monoclinic Ba2 O8 Si3 [P21/c] by r²SCAN → formation energy per atom -3.20 eV per atom [measured: formation enthalpy -1000.2 kcal/mol (298 K)]
orthorhombic Cs1 Mo1 S2 Se2 Ta1 [Pmm2] by HSE → calculated direct band gap 1.84 eV, calculated Eg (with SOC) 1.66 eV
trigonal Bi3 S1 Te2 [P-3m1], neutral Te vacancy (V_Te), Te-rich conditions by r2SCAN+rVV10 → defect formation enthalpy ΔHf 1.74 eV
monoclinic Mg3 Na1 O6 Sb1 [C2] by r²SCAN → theoretical density 4.35 g cm⁻³, E_coh per atom 4.69 eV per atom
Be2GeSiAs4 [I-4] by HSE → formation energy per atom -0.27 eV per atom
Mo [Im-3m], dilute Pu solute by r²SCAN → heat of solution of plutonium on the molybdenum sublattice 1.29 eV, solution energy of Pu on the Mo site at saturation 1.29 eV, volume change per Pu atom substituting for Mo 4.5 Å³, solute–vacancy binding energy of Pu substituting for Mo 0.67 eV
trigonal C6 In2 Ta7 [P-3m1] by r²SCAN → theoretical density 13.24 g cm⁻³, ΔE vs. competing phases 30 meV atom⁻¹, E_coh per atom 7.67 eV per atom, density of states at the Fermi energy 0.26 per eV per atom
triclinic Ir1 Rh2 S4 [P-1], nonmagnetic calculation by r2SCAN+rVV10 → theoretical density 7.86 g cm⁻³, E_coh per atom 4.99 eV per atom, density of states at the Fermi energy 0.387 per eV per atom
Sr4CuFe3O12 [Im-3m] by r²SCAN → shear modulus of elasticity 92 GPa, Young's modulus E 231 GPa
ZnBe4Se5 [C2] by DD-r2SCANH with spin-orbit coupling → difference between the lowest direct and fundamental band gaps (E_dir − Eg) in DD-r2SCANH 0.00 eV
orthorhombic As2 Zn1 Zr1(001) surface [Pmmn] by r²SCAN → work function φ 4.60 eV
tetragonal Ag1 Ti1 V4 [P4/nmm] by r²SCAN → magnetization M 0.00 Bohr magnetons per atom